DFT results

- h-BN (No. 194), $\mathrm{N_{B}}$–$\mathrm{H_{i}}$ complex, at the measured lattice, charge 0, spin 1/2, about Cs symmetry, nucleus: N with 2 N at 1.40 Å, part of the defect and with the most spin: DFT-HSE06 principal component of A(¹⁴N) with the smallest absolute value 1.23 MHz, intermediate-magnitude principal value of the ¹⁴N hyperfine tensor 2.75 MHz, largest-magnitude principal component of the nitrogen-14 hyperfine interaction 123 MHz, core contribution to A$_{iso}$(¹⁴N) -39.5 MHz
- AlN, $\mathrm{Ge_{Al}}$–$\mathrm{V_{N}}$ complex, charge +1, spin 1/2, about Cs symmetry, nucleus: N with 4 Al at 1.86 to 1.90 Å, 4.77 Å from the atom with the most spin, mean of 2 alike: DFT-HSE06 principal component of A(¹⁴N) with the smallest absolute value 11.6 MHz, intermediate-magnitude principal value of the ¹⁴N hyperfine tensor 11.7 MHz, largest-magnitude principal component of the nitrogen-14 hyperfine interaction 18.0 MHz, core contribution to A$_{iso}$(¹⁴N) -1.82 MHz